{"compound": "H_i near the Al₂O₃/4H-SiC(0001) interface", "system": "a-Al₂O₃ on 4H-SiC(000-1), C face, interface 2, 4.6 Å into the Al₂O₃, neighbours 1 O at q = +1, 1 O at q = -1", "method": "TASK", "remark": "one site in one model; includes a wider rearrangement of the stack; involves a charge that breaks a bond of the interface's own; the H stays a proton, with its electrons on the stack's own atoms; not converged with the cell's size; its depth differs with its charge; the same calculation in HSE06 missed its lab check", "transition level above valence band of 4H-SiC (+1/-1) [eV]": 0.03}
{"compound": "*SiH₄ → *SiH₃ + *H on Mo(321) predosed with chlorine to 7.2 atoms nm⁻²", "system": "surface cell area 1.11 nm²", "method": "r2SCAN+rVV10//rev-vdW-DF2", "remark": "the same calculation in rev-vdW-DF2 missed its lab check on clean surfaces' barriers", "reverse activation barrier from the separately adsorbed products [eV]": 1.69, "energy of the transition state relative to the gas-phase reactant [eV]": -1.11}
{"compound": "Si–N bond cleavage by H₃PO₄ at Si(NH₂)₂-NH in the Si(NH₂)₂NH(SiH₂NH)₃ ring (silicon nitride cluster model) in aqueous solution", "system": "1 M etchant, 3 more waters treated explicitly, associative channel", "method": "ωB97M-V/SMD//B3LYP-D4", "remark": "this method missed its lab check; the change with temperature is unreliable; ωB97M-V's Si-N barriers are far below those from measured etch rates", "Gibbs energy barrier at 80 °C (largest rise from the reactants or any minimum reached first) [kJ/mol]": 31.9, "log10 of the Eyring rate per bond in s⁻¹ (80 °C, 1 mol/L of etchant)": 8.1, "Gibbs energy barrier at 160 °C (largest rise from the reactants or any minimum reached first) [kJ/mol]": 48.8, "log10 of the Eyring rate per bond in s⁻¹ (160 °C, 1 mol/L of etchant)": 7.1}
{"compound": "ZrHfO₄", "space_group": "P2₁", "system": "Pt at an interstitial site, ordered alloy", "method": "G₀W₀@r2SCAN + r2SCAN relaxation energies", "remark": "a lower state may be missing; spin-orbit coupling matters here, and is left out; less sure for a partly filled d or f shell; a charge may not be stable; the host's gap may be too narrow; the guest may have taken a host atom's site; not converged with the cell's size; not checked against measurements", "transition level above valence band (-2/-3) [eV]": 5.22, "transition level above valence band (-3/-4) [eV]": 5.19}